Calculated properties

When lanthanum nickel vanadium oxide (La₂NiVO₆) (space group R-3, No. 148) (under 4.5 GPa) is calculated with r2SCAN+rVV10, the maximum spin magnetic moment on a single atom is 1.632 μ_B.
When niobium tin sulfide (Nb₂Sn₃S₁₀) (space group C2/m, No. 12) is calculated with r2SCAN+D3(BJ), the a is 32.48 Å, the cell parameter along the b axis is 3.574 Å, the c-axis length is 5.801 Å, the theoretical density is 4.253 g/cm^3, the average nearest-neighbor distance is 2.467 Å and the conventional unit cell angle β is 90.24 °.
We ran PET-OMAD-S (machine-learned potential) on AlC₂TeTi₄ (space group P-6m2, No. 187) and found that its compression modulus is 134 GPa.
We ran DFT-r2SCAN on Zr4CoRh5Sn4 (space group Pm) and found that its calculated E_gap is 0.00 eV.
We ran rev-vdW-DF2 on S₂Se₂Te₂W₃ (space group P3m1, No. 156) (under 0.5 GPa) and found that its volume per atom is 21.5 Å^3/atom.
We ran GW (G0W0 from r2SCAN) on IF5 (space group Cmc21) (at 2 GPa) and found that its calculated lowest direct band-gap energy E_dir is 8.426 eV.
We ran DFT (LDA) on AsBiPbS₅ (space group P-1, No. 2) and found that its calculated E_gap is 1.41 eV.
We ran DFT-PBEsol on La₂SbSe (space group Fd-3m, No. 227) (+2.4% isotropic strain within the (001) plane) and found that its volume per atom is 31.7 Å^3/atom.
When intermetallic Mo₃Al₂ (space group P4/mbm, No. 127) is calculated with r2SCAN+rVV10, the volume per atom is 15.1 Å^3/atom.
We ran DFT-PBEsol on MnFe2Ni8 (space group C2/m) and found that its volume per atom is 10.7 Å^3/atom.
We ran DFT-PBEsol on Sr2CrTaO6 (space group P4/mcc) (remark: not the ground state) and found that its maximum spin magnetic moment on a single atom is 2.640 μ_B, its median energy of optical transitions is 6.088 eV and its relative energy E_rel (reference: I4/m ordering) is 35.60 meV atom⁻¹.
We ran DFT-r2SCAN on rubidium potassium telluride (RbKTe₅) (space group Cm, No. 8) and found that its softest optical mode frequency at q = 0 (negative if unstable) is 46.32 1/cm.
We ran DFT-r2SCAN on CN₂V₃W (space group Imm2, No. 44) (with the lattice vectors of Nb₃WCN₂) and found that its average nearest-neighbor distance is 2.071 Å and its mean distance between the V site and its first-shell neighbors is 2.163 Å.
We ran r2SCAN+D3(BJ) on HfS₄Se₆Sn₄ (space group P3m1, No. 156) and found that its onset of the high-absorption region (α ≥ 10/μm) is 2.162 eV, its reflectivity at 589 nm is 32.07 %, its refractive index at a wavelength of 589 nm is 3.561, its imaginary refractive index (589 nm) is 0.408, its refractive index at a wavelength of 193 nm is 2.222 and its imaginary refractive index (193 nm) is 2.579.
When Sn3PbTe4 (space group Pm-3m) (at 6 GPa) is calculated with PET-OMat-S (machine-learned potential), the volume per atom is 29.8 Å^3/atom.
When Hf2BiSb3 (space group Fmm2) is calculated with LAK (remark: doubtful: it includes the strain energy of another functional's geometry), the formation enthalpy is -0.18 eV/atom.
We ran rev-vdW-DF2 on tantalum vanadium tin selenide (Ta₂VSnSe₈) (space group P3m1, No. 156) (under uniaxial strain of -1% in the [11-20] direction) and found that its magnetic moment per atom is 0.09 μB per atom.
When MgZnO2 (space group Pm) is calculated with MACE-MPA-0+D3(BJ) (machine-learned potential), the formation enthalpy is -2.22 eV/atom.
When Cd2Pb3SnS6 (space group P3m1) (on the lattice of Mg2Pb3SnS6) is calculated with DFT-r2SCAN, the calculated E_gap is 0.28 eV.
We ran r2SCAN+SOC on gold silicide (AuSi) (space group P6₃/mmc, No. 194) and found that its volume per atom is 17.7 Å^3/atom.
We ran HSE06+BSE on cesium rubidium scandium fluoride (Cs₂RbScF₆) (space group Fm-3m, No. 225) and found that its exciton binding energy (lowest direct state) is 2.598 eV, its energy of the lowest optically active exciton is 6.333 eV and its refractive index n at 589 nm with electron-hole interaction is 1.548.
We ran PET-OMAD-S (machine-learned potential) on In2Se (space group C2/m) (-2.4% biaxial strain in the (100) plane) and found that its volume per atom is 26.5 Å^3/atom.
When zirconium titanium carbide (Zr₂Ti₂C₃) (space group C2/m, No. 12) is calculated with DFT-r2SCAN, the volume per atom is 13.4 Å^3/atom.
We ran DFT-PBEsol on Br₅STaTl₂ (space group I4mm, No. 107) and found that its calculated E_gap is 1.43 eV.